Calculated properties

- tetragonal Ir4Ta3Ti [P4/mmm]: MACE-MPA-0 (machine-learned potential) bulk modulus K 270 GPa
- hexagonal CsPbCO3H [P-6m2], under 1.5 GPa: DFT (PBEsol) calculated minimum direct band gap 1.055 eV
- tetragonal CaIn2Te4 [I422]: HSE06 hybrid DFT calculated minimum direct band gap 1.706 eV, G_VRH 9.17 GPa, modulus of elasticity (Hill average) 24.67 GPa, elastic stiffness constant C11 30.29 GPa, elastic stiffness constant C12 28.05 GPa, elastic stiffness constant C13 13.51 GPa
- tetragonal CuNb2Ru6Ta3 [P4mm]: SevenNet-l3i5 (machine-learned potential) atomic volume 15.7 A^3/atom